First-principles data

wurtzite ZnO in P63mc, Mg on Zn's site next to a vacancy of Zn, charge -1, spin 1/2, about Cs symmetry, nucleus: Zn with 4 O at 1.96 to 1.98 Å, 3.55 Å from the atom with the most spin by DFT-HSE06 -> ⁶⁷Zn quadrupolar coupling constant C_Q -2.01 MHz, η_EFG 0.35, atomic spin population (Voronoi partitioning) -0.001 electrons, spin-up minus spin-down p occupation in the atom's PAW sphere -0.001 electrons, integrated d spin density inside the atomic PAW sphere 0.001 electrons
diamond cubic Si in Fd-3m, In on Si's site next to Zn on Si's site, charge 0, spin 1/2, about Cs symmetry, nucleus: Zn with 3 Si at 2.32 to 2.38 Å and 1 In at 2.89 Å, part of the defect, 2.38 Å from the atom with the most spin by DFT-HSE06 (remark: the cell is far too small for this state) -> ⁶⁷Zn quadrupolar coupling constant C_Q 59.0 MHz, η_EFG 0.53, atomic spin population (Voronoi partitioning) 0.078 electrons, s contribution to the site's PAW-sphere spin magnetisation -0.002 electrons, spin-up minus spin-down p occupation in the atom's PAW sphere 0.044 electrons, integrated d spin density inside the atomic PAW sphere 0.005 electrons
InGaZnO₄ in P2/m, no. 10, Sn(In)–V(Ga) pair, Ga and Zn ordered in rows, charge -1, spin 1/2, on the In site with 6 O at a mean 2.19 Å, about C1 symmetry, nucleus: Zn with 4 O at 1.95 to 2.01 Å, 1.98 Å from the atom with the most spin by DFT-HSE06 (remark: the sign means little, as η is near 1) -> ⁶⁷Zn quadrupolar coupling constant C_Q -11.2 MHz, η_EFG 0.98